bare amorphous HfO2, tricarbonyl(trimethylenemethane)ruthenium adsorbed on a full inhibitor layer of butanethiol (bound by BuSH → C4H9S* + H*; 0.8 per nm²), 1.19 nm² cell, gas at 10 Pa by transition-state theory on optB88-vdW//r2SCAN+rVV10 (remark: not checked against measurements; one patch of a glass that a learned potential made; with estimated vibrations) -> log10 of the equilibrium fractional coverage by the intact molecule, ignoring reactions (250 °C) -1.5
clean W(110), reaction [C4H9S]* + Mo(NtBu)2(NMe2)2 → NMe2* + [C4H9S]Mo(NtBu)2(NMe2) (Mo(NtBu)2(NMe2)2 = bis(tert-butylimido)bis(dimethylamido)molybdenum) at a full inhibitor layer of butanethiol (bound by BuSH → C4H9S* + ½ H2; 6.1 per nm²), supercell area 1.48 nm², p_gas = 10 Pa by transition-state theory on r2SCAN+rVV10 (remark: not checked against measurements; an inhibitor lifts off the surface, over an unknown barrier; from a constrained structure, not a true saddle; the final products' energy is unknown; with estimated vibrations) -> log10 of the net rate per site in s⁻¹, ignoring competing reactions (150 °C) -103.2, log10 of the net rate per site in s⁻¹, ignoring competing reactions (250 °C) -84.7, log10 of the net rate per site in s⁻¹, ignoring competing reactions (350 °C) -72.2
bare TiN(100), Mo(CO)6 adsorbed on a full inhibitor layer of 1-octanethiol (bound by OctSH → C8H17S* + ½ H2; 5.6 per nm²), 1.78 nm² cell by r2SCAN+rVV10 (remark: not checked against measurements) -> molecular adsorption energy (negative if bound) -0.31 eV
amorphous SiO₂ with 4.1 OH/nm², reaction [C6H5O]* + MoCl5 → Cl* + [C6H5O]MoCl4 at a full inhibitor layer of phenol (bound by phenol + OH* → C6H5O* + H2O; 4.1 per nm²), supercell area 1.45 nm², p_gas = 10 Pa by transition-state theory on HSE06-D3(BJ)//r2SCAN+rVV10 (remark: not checked against measurements; one patch of a glass that a learned potential made; the slab has a lower form; with estimated vibrations) -> log10 of the net rate per site in s⁻¹, ignoring competing reactions (250 °C) -21.3, log10 of the net rate per site in s⁻¹, ignoring competing reactions (400 °C) -16.7, log10 of the net rate per site in s⁻¹, ignoring competing reactions (550 °C) -13.7
clean Ru(0001), reaction C3H8ClSi* → CH2* + C2H6ClSi* at a full inhibitor layer of chlorotrimethylsilane (bound by SiMe3Cl → SiC3H8Cl* + ½ H2; 2.5 per nm²), supercell area of 1.57 nm² by transition-state theory on r2SCAN+rVV10 (remark: this method missed its lab check on layers' densities and losses; some of the layer's molecules broke further as it was packed; with estimated vibrations) -> Arrhenius activation energy of the forward reaction (250 °C) 0.02 eV, log10 of the prefactor of the forward reaction in s⁻¹ (250 °C) 12.3, log10 of the rate constant of the forward reaction in s⁻¹ (250 °C) 12.1, log10 of the forward rate per site in s⁻¹, ignoring the reverse reaction (250 °C) 12.1
bare Cu(111), reaction [C6H6N]* + HfCp(OMe)3 → OMe* + [C6H6N]Hf(C5H5)(OMe)2 (HfCp(OMe)3 = (cyclopentadienyl)trimethoxohafnium) at a full inhibitor layer of aniline (bound by aniline → C6H6N* + ½ H2; 5.4 per nm²), 1.48 nm² cell, gas at 10 Pa by transition-state theory on r2SCAN+rVV10 (remark: not checked against measurements; a surface atom is drawn up, over an unknown barrier; no saddle was found; the products lie above the transition state; with estimated vibrations) -> log10 of the net rate per site in s⁻¹, ignoring competing reactions (150 °C) -25.3, log10 of the net rate per site in s⁻¹, ignoring competing reactions (250 °C) -19.8, log10 of the net rate per site in s⁻¹, ignoring competing reactions (350 °C) -16.0